Computed values

We ran r2SCAN on an interstitial N2 molecule in amorphous InGaZnO4 of low density (5.53 g/cm³) (charge 0, as an N2 molecule, with N bonded to no metal, and N bonded to no metal) (remark: a learned potential made the glass) and found that its N–N bond length is 1.093 Å, its harmonic frequency of the defect's highest localized mode with the host clamped is 2410 cm^-1 and its average net Bader charge on that N is -0.02 e.